At the HISS level, CaIrGa₄ (001) (Pmma) (t_film = 6.9 Å) shows an electronic DOS in a window of about ±0.2 eV centered on the Fermi energy of 0.717 states/eV per atom.
At the LDA level, NaGeP (101̄0) (P6₃mc) (t_film = 12.5 Å) (remark: doubtful: it includes the strain energy of another functional's geometry) shows a γ_surf of 0.98 J m⁻².
According to r²SCAN+SOC, a germanium-for-antimony substitution (Ge_{Sb}) (site 5 of 5) in Ga₇As₂Sb₅ (Cm) (1 of 15 replaced) (remark: doubtful: it includes the strain energy of another functional's geometry) has a substitution energy E_sub of 0.57 eV.
At the rev-vdW-DF2 level, BaAu3Si (C2/m) shows an electronic DOS in a window of about ±0.4 eV centered on the Fermi energy of 0.409 states/eV per atom.
At the PET-MAD-S 1.6 (machine-learned potential) level, BaAl2Se4 (Cccm) shows a compression modulus of 30 GPa.
According to LDA, Sc₅AsTe₅ (100) (C2/m) (t_film = 12.0 Å) has a WF of 4.21 eV.
According to PET-MAD-S 1.6 (machine-learned potential), RhSn₄ (001) (I4₁/acd) (t_film = 17.4 Å) has a γ_surf of 0.58 J m⁻².
According to HISS+SOC, a free-standing 2D crystal of CaTlBr₃ (P2₁/m) (1-layer slab) has an electron affinity χ of 2.59 eV.
According to PBEsol, neutral antisite scandium on the gold sublattice (Sc_{Au}) in Sc₄AuZnGa₂ (R3̄m) (32-site supercell) has an electronic DOS in a window of about ±0.4 eV centered on the Fermi energy of 0.881 states/eV per atom.
According to r2SCAN, a neutral scandium-site vacancy (V_{Sc}) in ScAsO₃ (R3m) (35-site supercell) has a net spin magnetization integrated over the cell of 1 Bohr magnetons and a max. atomic spin moment m_s of 0.133 Bohr magnetons.
At the LDA level, a lanthanum-for-tantalum substitution (La_{Ta}) in 2H-TaSe₂ (P6₃/mmc) (1 of 8 replaced) (remark: doubtful: the cells may differ in a second way, such as a distortion that only some of them made, so their differences needn't come from the stated change) shows an electronic DOS in a window of about ±0.4 eV centered on the Fermi energy of 0.589 states/eV per atom.
According to HSE06, a phosphorus-for-arsenic substitution (P_{As}) in Zn₃AsCl₃ (Pm) (1 of 4 replaced) has a calculated largest energy gap near the Fermi level of 2.192 eV and a calculated ε(lowest unoccupied) − ε(highest occupied) of 2.192 eV.
According to r2SCAN, Cu substituting for Al (3-fold site) in Mg3FeAl9Si5 (P-62m) (1 in 18) has an a of 6.575 Å, a unit-cell edge length c of 7.845 Å, an average bond length at the dopant site (3 nearest neighbors) of 2.513 Å and a lattice volume change on a per-atom basis of -0.116 %.
At the r²SCANh+SOC level, Cs₂In₃ (I4/mmm) (remark: doubtful: the k-mesh, or the interpolation on it, may be too coarse) shows a calculated band gap E_g of 0.27 eV.
According to r2SCAN, Ba2Cu2SO3 (Fmmm) has an electronic DOS in a window of about ±0.4 eV centered on the Fermi energy of 0.350 states/eV per atom, a Hill shear modulus of 40.71 GPa, a Young's modulus (Voigt–Reuss–Hill average) of 105.6 GPa, a VRH Poisson's ratio of 0.297, a longitudinal sound velocity v_l (polycrystalline) of 4.974 km/s and a S-wave velocity of the polycrystalline material of 2.674 km/s.
At the r2SCAN level, a rhodium-for-iridium substitution (Rh_{Ir}) in α-Li₂IrO₃ (C2/m) (1 of 6 replaced) (remark: doubtful) shows a substitution energy E_sub of -0.21 eV.
At the LDA level, a neutral gallium-site vacancy (V_{Ga}) (site 2 of 4) in ordered GaSe₀.₇₅S₀.₂₅ (Pmc2₁) (32-atom supercell, elemental reference states) (remark: doubtful: it includes the strain energy of another functional's geometry) shows an energy of formation of 2.35 eV.
According to PBEsol, neutral antisite tantalum on the aluminum sublattice (Ta_{Al}) in AlTiTaO₆ (P4₂nm) (36-atom supercell, elemental reference states) (remark: doubtful: the cell isn't fully relaxed) has an energy of formation of 1.81 eV.
At the r2SCAN level, the (110) surface of Fe3Pt2Ni5 (P4/mmm) (5.5 Å film) shows an electronic DOS in a window of about ±0.2 eV centered on the Fermi energy of 0.934 states/eV per atom, a spin polarization around the Fermi energy of -61.62 % and a max. atomic spin moment m_s of 3.349 Bohr magnetons.
At the HSE06 level, a lead-for-indium substitution (Pb_{In}) (next to 4 Ag and 6 Au) in Au₃Ag₂In₃ (C2/m) (1 of 9 replaced) shows an electronic DOS in a window of about ±0.4 eV centered on the Fermi energy of 0.261 states/eV per atom.
According to r²SCAN+D3(BJ)-ATM, CaAgGa₄ (001) (C2/m) (t_film = 15.5 Å) has a WF of 4.44 eV.
At the HISS level, the (11-20) surface of K5LiSb2 (R-3m) (11.9 Å film) (remark: doubtful: it includes the strain energy of another functional's geometry) shows a γ_surf of 0.27 J m⁻².
According to r2SCAN, O substituting for S in Zr4CuSe4S4 (I-4m2) (1 in 8) has an electronic DOS in a window of about ±0.4 eV centered on the Fermi energy of 0.313 states/eV per atom.
At the HSE06 level, Ti₆CSb₂ (101) (Fm3̄m) (t_film = 19.1 Å) shows a calculated band gap E_g of 0.00 eV.